Computed values

Q: What does r2SCAN meta-GGA give for a substitutional Ni impurity at the Si site (Ni_Si) in Y3FeAl3Si2 in P-62m (on 1 of 6 sublattice sites)?
A: The substitution energy E_sub is 1.3 eV.

Q: What does r2SCAN meta-GGA give for the (11-20) surface of Fe3Co3Ni in R3m (6.2 Å film)?
A: The surface formation energy is 2.4 J m-2.

Task: estimate the r2SCAN meta-GGA result for a substitutional Mo impurity at the Sn site (Mo_Sn) in rocksalt stannous telluride (on 1 of 16 sublattice sites).
Answer: total magnetic moment per cell 4 Bohr magnetons and largest atomic spin magnetic moment 3.125 Bohr magnetons

Task: estimate the r2SCAN meta-GGA result for a substitutional Ga impurity at the Si site (Ga_Si) in Heusler MnCo2Si (on 1 of 8 sublattice sites).
Answer: a-axis length 5.593 Å, ⟨d⟩ from the doped site to its 8 NNs 2.468 Å and atomic volume change ΔΩ/Ω_0 0.509 %

Q: What does r2SCAN meta-GGA give for the Ca2Cu2Sn (010) surface in C2/c (film thickness 8.4 Å)?
A: The avg. NN distance r_NN is 2.677 Å, the vertical distance between the film's topmost and bottommost nuclei is 6.713 Å and the shortest interatomic distance is 2.389 Å.

Q: What does DFT (PBEsol) give for a substitutional Fe impurity at the Pd site (Fe_Pd) in a sheet of PdGeS3 (on 1 of 4 sublattice sites) (remark: doubtful: the cells may differ in a second way, such as a distortion that only some of them made, so their differences needn't come from the stated change)?
A: The vertical distance between the top and bottom atoms is 8.069 Å and the relative change in area per atom is -1.641 %.

Task: estimate the DFT (PBEsol) result for Sc4Ru3Co in I4/mmm.
Answer: elastic stiffness coefficient c33 256.2 GPa, elastic stiffness coefficient c44 50.97 GPa, Poisson's ratio (Voigt–Reuss–Hill average) 0.319, speed of sound (longitudinal, polycrystalline) 5.667 km/s, transverse sound velocity v_t of the polycrystalline aggregate 2.925 km/s and θ_D from the mean sound velocity 390.5 K

Q: What does HSE06 hybrid DFT give for 1T-silicon ditelluride in P-3m1?
A: The calculated energy gap is 0.0 eV.

Task: estimate the DFT (PBEsol) result for Cs2K2CdP2 in R-3m.
Answer: lowest zone-center optical phonon frequency (negative if imaginary) 36.32 cm⁻¹

Q: What does HSE06 hybrid DFT give for the (001) surface of celestine (SrSO4) in Pnma (10.3 Å film)?
A: The surface formation energy is 0.4 J m-2.

Q: What does BLYP give for NiAuSn4 in P4/mmm?
A: The V/N is 26 A^3/atom.

Q: What does WC give for the WAlO4 (100) surface in Cmmm (film thickness 9.5 Å)?
A: The electronic DOS in a window of about ±0.2 eV centered on the Fermi energy is 0.304 states/eV per atom.